With HSE06, we obtain for iridium incorporated on the aluminum sublattice in 2H-AlN (total magnetic moment 3 μB for q = -1 and 2 μB for q = -2) (remark: such values missed their lab check) a spectral width of the emission at T = 0 K (h⁺ capture, initial q = -2) of 0.44 eV.